MACE-MPA-0+D3(BJ) (machine-learned potential) predicts that ordered Cd0.25Zn0.75Se (P-43m, No. 215) has a modulus of rigidity (Hill average) of 21.11 GPa, a polycrystalline Young's modulus (Hill) of 56.57 GPa, a stiffness matrix element C11 of 74.54 GPa, a stiffness matrix element C12 of 50.94 GPa and a stiffness matrix element C44 of 31.16 GPa.